Simulation summary

Calculations on Ta3Re4Si [Pmmm] with r2SCAN meta-GGA yield a formation energy of -0.38 eV per atom.
Calculations on rhombohedral KNbO3 [R3m] (+1% biaxial strain in the (10-10) plane) with PET-OMat-S (machine-learned potential) yield an energy relative to the unstrained cell of 0.474 meV/atom and a mean in-plane stress, positive in tension of 0.863 GPa.
With PBEsol+DMFT, we obtain for Ti$_{5}$Co$_{4}$Ag [P4/mmm, tetragonal] a largest lasting moment of a d shell in the paramagnet of 0.410 μB, a largest instantaneous moment of a d shell of 1.688 μB and a mass enhancement of the quasiparticles of 1.511.
Calculations on BaPbZn$_{2}$O$_{2}$S$_{2}$ [P3m1, trigonal] with rev-vdW-DF2 yield an elastic constant C13 of 47.69 GPa, an elastic constant C33 of 90.34 GPa, an elastic constant C44 of 27.67 GPa and a Poisson's ratio (Hill average) of 0.324.
Calculations on MgCu$_{2}$In$_{2}$S$_{5}$ [P1, triclinic] (Cm site ordering) with r2SCAN meta-GGA yield a lattice constant a of 3.953 Å, a lattice constant b of 5.510 Å, a lattice constant c of 10.43 Å, a density of 4.181 g/cm³ and a mean distance to the nearest neighbour of 2.353 Å.
With SevenNet-0 (machine-learned potential), we obtain for BaMgCu2P2 [P-3m1] (remark: without LO-TO splitting) a highest zone-center phonon frequency of 229 cm⁻¹.
Calculations on MgZnSSe [Pm, monoclinic] (+0.8% biaxial strain parallel to (001)) with DD-r²SCANH yield a calculated smallest direct gap of 3.750 eV.
Calculations on Sn$_{2}$BAs [Cmcm, orthorhombic] with r2SCAN meta-GGA yield a density of 6.502 g/cm³, a mean distance to the nearest neighbour of 2.500 Å, a lattice constant a of 3.571 Å, a lattice constant b of 28.51 Å, a lattice constant c of 3.242 Å and a mean distance from the Sn site to its first shell of neighbours of 3.130 Å.
With r²SCAN+D3(BJ), we obtain for MgGa$_{2}$SnO$_{6}$ [P-3m1, trigonal] a hole mass (harmonic mean over directions) of 1.292 m_e and a median energy of the optical transitions of 9.685 eV.
Calculations on As$_{2}$S$_{3}$ [P2$_{1}$/m, monoclinic] with PBEsol+D3(BJ) yield a hole mass (harmonic mean over directions) of 0.424 m_e.
With DFT (PBEsol), we obtain for post-aragonite SrCO$_{3}$ (remark: doubtful) a hole mass (harmonic mean over directions) of 1.612 m_e.
With HISS, we obtain for NaIrS$_{2}$ [P-3m1, trigonal] a calculated smallest direct gap of 3.091 eV, a hole mass (harmonic mean over directions) of 0.949 m_e, a shear modulus (Hill average) of 46.60 GPa, a Young's modulus (Hill average) of 118.1 GPa, an elastic constant C11 of 203.6 GPa and an elastic constant C12 of 65.43 GPa.
Calculations on TaTi$_{2}$SiC$_{4}$ [P3m1, trigonal] (-3% biaxial strain parallel to (10-10)) with HSE06 hybrid DFT yield a calculated band gap of 0.00 eV.
Calculations on HfMnRhNi [F-43m] with revTPSS yield a density of states within about 0.2 eV of the Fermi level of 0.819 states/eV per atom, a mean Fermi velocity of 3.716 10⁵ m/s, a spin polarisation near the Fermi level of -9.63 % and a largest spin moment on one atom of 3.690 μB.
Calculations on Pb$_{2}$ScBiO$_{6}$ [Fm-3m, cubic] (constrained to the Ba$_{2}$ScBiO$_{6}$ lattice) with LAK (remark: doubtful) yield a hole mass (harmonic mean over directions) of 1.695 m_e.
Calculations on MgTaRu$_{2}$ [Fm-3m, cubic] with DFT (PBEsol) yield a volume of 14.9 Å³ per atom.